Calculated properties

| crystal | symmetry | system | method | result |
|---|---|---|---|---|
| Si6Se | Pmma | - | r²SCAN+rVV10 | net spin moment 0.00 Bohr magnetons per atom |
| skutterudite Sn3Ir2Se3 | - | (10-11) surface plane | r²SCAN+rVV10 | surface energy γ 1.15 J/m² |